Simulation summary

Ge2InO7Y in C2 / HSE06 hybrid DFT (remark: doubtful: it includes the strain energy of another functional's geometry) / formation energy referenced to the C2/m phases of In2Ge2O7 and Y2Ge2O7: 0.832 meV atom⁻¹